DFT results

* TiZrV2N4 [P3m1]: TPSS volume 12 Å³/atom
* magnesium nitride (MgN$_{6}$) [No. 70]: HSE06 (remark: doubtful: it relaxed to a cell whose proportions differ from the given one's by over 8%) volume 19 Å³/atom
* scandium titanium nitride (Sc$_{2}$TiN$_{3}$) [No. 71], keeping the Sc$_{2}$ZrN$_{3}$ lattice: r2SCAN+rVV10 density of states within about 0.2 eV of the Fermi level 0.273 states/eV per atom
* RbKSb2F8 [C2]: HSE06+BSE binding energy of the lowest direct exciton 1.719 eV, energy of the lowest bright exciton 4.060 eV, refractive index at 589 nm with excitons 1.690